r2SCAN+rVV10 run on Ir 4-mer on Si(111) with a complete CH3 termination of one CH3 on every top Si atom (remark: this method missed its lab check; reactions weren't searched for, so a lower one may exist) finished: energy of the surface-bond-breaking configuration relative to the lowest-energy intact configuration = -12.85 eV
r2SCAN+rVV10 run on a 6-atom Nb cluster on bare wurtzite ZnO(10-10) (remark: this method missed its lab check; reactions weren't searched for, so a lower one may exist) finished: energy of the surface-bond-breaking configuration relative to the lowest-energy intact configuration = -2.79 eV
r2SCAN+rVV10 run on a 4-atom Pt cluster on monolayer 1T-PtSe2 (remark: this method missed its lab check; reactions weren't searched for, so a lower one may exist) finished: energy of the surface-bond-breaking configuration relative to the lowest-energy intact configuration = -0.09 eV